First-principles data

Calculations on hexagonal Li2O2 (P63/mmc) with Boltzmann transport with scattering in proportion to the density of states (r²SCAN's bands fitted to HSE06's, with spin-orbit coupling) yield a Seebeck coefficient with 10²¹ electrons per cm³ at 600 K, with scattering in proportion to the density of states of -47 μV/K and a Seebeck coefficient with 10²¹ holes per cm³ at 600 K, with scattering in proportion to the density of states of 223 μV/K.